Relaxed structures from a DFT study of these cases:
- a Si vacancy with added 4 H near the interface of Si4O5N2 on Si(001)
- a Si vacancy near the interface of Si4O5N2 on Si(001)

They can include metastable forms and reference structures, such as a clean host or a free molecule. Learned potentials proposed many of the starting structures, and made any amorphous part.

A periodic cell (H10N22O54Si153), relaxed in HSE06:
239
Lattice="11.5491 0 0 0 11.5491 0 -0.5436 -0.5228 28.8671" pbc="T T T"
O 10.915 7.285 0.167
O 3.299 11.318 0.332
O 0.39 11.352 0.318
Si 10.299 11.418 0.515
Si 9.3 3.833 0.574
O 5.146 6.031 0.606
Si 4.938 11.248 0.627
Si 2.199 3.566 0.663
Si 4.57 7.539 0.672
Si 5.186 3.291 0.832
Si 9.473 7.446 1.002
Si 2.271 7.587 1.033
Si 1.844 11.351 1.126
Si 9.564 1.786 1.821
O 5.547 8.074 1.858
Si 5.465 5.241 2.045
Si 1.796 5.526 2.035
Si 9.553 9.578 1.966
Si 5.478 1.456 2.13
Si 1.843 1.828 2.232
Si 9.377 5.514 2.226
Si 5.528 9.666 2.294
Si 1.815 9.425 2.386
Si 7.577 1.717 3.253
Si 11.358 1.858 3.408
Si 7.387 5.605 3.413
Si 11.402 5.559 3.425
Si 7.614 9.654 3.387
Si 3.646 5.563 3.513
Si 11.336 9.456 3.518
Si 3.697 1.722 3.631
Si 3.684 9.57 3.745
Si 7.486 3.645 4.717
Si 7.493 7.611 4.696
Si 7.578 -0.063 4.812
Si 11.38 3.701 4.849
Si 11.352 7.498 4.808
Si 11.362 11.452 4.779
Si 3.697 3.684 4.911
Si 3.694 7.516 4.875
Si 3.638 11.451 5.056
Si 9.406 3.696 6.127
Si 9.401 7.534 6.123
Si 9.473 -0.099 6.181
Si 1.743 3.682 6.228
Si 5.641 3.67 6.206
Si 1.73 7.534 6.182
Si 5.639 7.557 6.178
Si 5.657 11.429 6.218
Si 1.661 -0.11 6.253
Si 9.446 1.808 7.546
Si 5.645 5.624 7.538
Si 9.412 5.615 7.499
Si 1.702 9.476 7.527
Si 5.616 9.483 7.543
Si 9.438 9.485 7.489
Si 1.717 1.786 7.608
Si 5.622 1.771 7.588
Si 1.74 5.626 7.566
Si 3.674 1.76 8.914
Si 7.539 1.774 8.927
Si 11.346 1.798 8.937
Si 3.695 5.633 8.901
Si 7.542 5.616 8.914
Si 11.333 5.617 8.887
Si 3.645 9.498 8.856
Si 7.54 9.495 8.893
Si 11.344 9.49 8.885
Si 3.658 7.597 10.233
Si 7.553 7.564 10.229
Si 11.34 7.567 10.218
Si 3.652 -0.165 10.267
Si 7.53 -0.143 10.293
Si 11.348 -0.141 10.275
Si -0.181 3.707 10.285
Si 3.682 3.685 10.256
Si 7.52 3.691 10.268
Si 5.618 7.64 11.543
Si 1.729 -0.134 11.635
Si 5.574 -0.126 11.625
Si 9.434 3.648 11.612
Si 1.767 3.677 11.63
Si 5.596 3.703 11.626
Si 1.702 7.532 11.578
Si 9.456 7.598 11.615
Si 9.448 -0.159 11.674
Si 9.477 5.614 12.844
Si 5.54 5.718 12.844
Si 1.62 9.456 12.922
Si 1.736 1.77 13.046
Si 5.566 1.778 13.01
Si 9.441 1.758 13.041
Si 1.745 5.61 12.958
Si 5.758 9.519 12.98
Si 9.43 9.484 13.071
H 2.808 9.398 13.799
H 4.545 9.377 13.806
Si 7.512 5.773 14.047
Si -0.217 5.434 14.253
Si 3.689 5.755 14.304
Si -0.191 1.704 14.429
Si 7.485 1.723 14.373
Si 3.668 1.915 14.416
Si -0.192 9.401 14.393
Si 7.565 9.621 14.519
H 3.853 10.46 15.107
Si 7.338 3.85 15.287
Si -0.122 7.349 15.543
Si 7.514 7.538 15.596
Si 3.598 3.885 15.729
H 3.655 8.763 15.655
Si -0.182 -0.245 15.793
Si -0.273 3.599 15.831
Si 3.739 0.138 15.916
Si 7.621 -0.005 16.056
Si 3.721 7.343 16.065
Si 9.067 3.856 16.763
Si 5.64 4.425 16.799
Si 9.477 7.072 16.779
Si 1.637 6.811 17.003
Si 5.808 6.752 16.997
Si 1.709 0.226 17.051
H 1.562 1.716 17.068
Si 1.67 4.346 17.083
Si 5.588 0.013 17.346
N 9.299 5.421 17.43
Si 9.691 -0.039 17.474
O 8.309 2.761 17.801
O 5.347 10.14 18.194
O 1.338 7.819 18.273
O 6.04 3.94 18.351
N 9.755 7.634 18.412
O 9.473 10.232 18.45
O 10.26 1.107 18.538
N 5.682 1.353 18.491
O 6.323 6.946 18.541
Si 6.918 2.608 18.645
O 1.984 3.676 18.556
Si 9.709 6.015 18.961
Si 1.849 -0.042 19.383
Si 9.391 8.942 19.42
O 11.145 5.47 19.478
O 3.414 8.681 19.546
Si 4.427 9.954 19.543
N 3.565 -0.088 19.626
Si 1.812 8.376 19.707
Si 4.55 1.328 19.827
Si 7.164 7.066 19.917
Si 10.873 1.314 20.047
N 1.049 1.487 19.982
Si 1.926 3.036 20.048
N 7.811 8.676 20.028
N 1.202 9.996 20.071
O 7.416 2.34 20.151
N 8.507 5.931 20.15
N 3.486 2.527 20.597
O 1.379 7.109 20.714
O 10.39 9.025 20.748
O 7.552 -0.294 20.841
Si 0.458 5.715 20.836
O 5.415 9.711 20.796
O 10.609 -0.016 20.913
O 10.148 2.483 20.91
O 1.332 4.304 20.975
H 6.165 6.85 20.966
Si 7.013 9.749 21.079
Si -0.093 10.192 21.188
Si 7.049 1.195 21.264
N 5.37 1.171 21.376
Si 9.031 5.648 21.754
N 10.762 5.88 22.047
H 2.909 0.521 22.107
Si 3.879 1.618 22.098
O 8.651 4.155 22.238
Si 9.261 2.666 22.279
O 7.999 1.659 22.484
O 8.1 6.69 22.575
O 7.298 9.261 22.61
O 0.539 10.372 22.68
Si 7.22 7.81 23.326
O 5.636 7.419 23.378
O 10.182 2.435 23.576
O 3.944 2.054 23.667
H 1.26 4.739 23.741
Si 10.963 6.167 23.736
O 10.801 7.748 24.095
Si 1.009 10.888 24.171
N 0.857 5.459 24.323
O 3.229 8.08 24.35
O 2.511 -0.057 24.377
H 7.081 4.378 24.352
O 9.644 5.543 24.463
O 0.052 0.544 24.641
Si 4.71 7.507 24.701
Si 3.581 1.042 24.929
N 7.825 7.751 24.928
Si 10.489 1.66 24.955
N 0.884 9.482 25.133
N 7.114 4.955 25.179
Si 8.383 6.094 25.322
O 4.909 0.265 25.429
O 4.611 6.026 25.388
Si 10.912 8.756 25.364
O 9.789 9.907 25.465
O 9.212 0.914 25.614
Si 2.199 8.493 25.552
N 5.374 8.618 25.834
O 11.003 2.773 25.994
Si 1.348 5.544 25.974
Si 7.054 8.833 26.045
N 7.269 10.554 26.038
O 3.041 1.953 26.149
Si 5.742 5.145 26.18
O 1.81 7.07 26.224
Si 8.898 11.014 26.262
O 2.477 4.467 26.398
Si 5.923 -0.084 26.662
O 10.899 7.913 26.737
O 2.958 9.367 26.665
N 5.101 3.677 26.806
N 8.876 6.168 26.943
Si 3.406 3.293 27.022
N 0.002 5.25 27.014
Si 4.451 9.097 27.185
O 6.469 1.296 27.311
Si -0.4 3.613 27.358
O 6.306 6.029 27.43
Si 10.464 6.51 27.432
O 7.451 8.382 27.559
Si 6.071 2.75 27.938
Si 7.634 6.8 27.949
N 5.093 10.536 27.889
O 9.218 11.016 27.854
O 0.713 2.841 28.223
O 4.373 7.896 28.244
O 9.879 3.592 28.32
O 7.426 3.424 28.499
H 1.212 7.296 28.542
N 3.187 2.999 28.735
